PBEsol + Landauer transport gives Mn at the Σ3 (110) twist grain boundary in bcc Mo (substituting for Mo, 4.75 solute atoms per nm²) (remark: the same calculation in r2SCAN missed its lab check on pure metals' clean boundaries; the functionals differ widely on the added resistance; what a magnetic solute adds depends strongly on the functional; may not be converged) a specific resistance of the spin-up channel of 1.61 fΩ m² and a spin-down specific resistance of 1.74 fΩ m².
PBEsol ΔSCF on r2SCAN+rVV10 geometries gives an O atom (in CoHO2; bonded to H and O) of the adsorbed product of the step O-Co(C5H5)* + H2O2 → O-Co(OOH)* + CpH (earlier: CoCp2 binds at O-H and loses Cp as CpH) on α-cristobalite SiO2(101) with 4.9 single silanols per nm² (coverage 0.61 per nm²) (remark: not checked against measurements; the product may have lower forms) an O 1s XPS chemical shift vs. O bonded to both H and O in the free H2O2 molecule of -2.68 eV.